Simulation summary

| formula | space group | functional | remark | me* [m_e] |
|---|---|---|---|---|
| Rb4HClBr2 | P2/m, monoclinic | SCAN+rVV10 | doubtful | 0.92 |
| In4GaP4As | Imm2, orthorhombic | hybrid DFT (HSE06) | - | 0.08 |
| In2SiGeO7 | Imma | DFT-PBEsol | - | 0.23 |
| NaLiSc2Te4 | I-4, tetragonal | DFT (r2SCAN) | - | 1.57 |
| Rb2ZnH4 | I4/mmm, tetragonal | DFT (LDA) | - | 0.32 |
| HgPSeS2 | C2/m, monoclinic | r²SCAN+D3(BJ) | - | 0.21 |
| HfSeH2 | R-3m, rhombohedral | vdW-DF3-opt1 | - | 0.44 |
| Zr3Si4C7 | R3m, rhombohedral | DFT-PBEsol | - | 0.52 |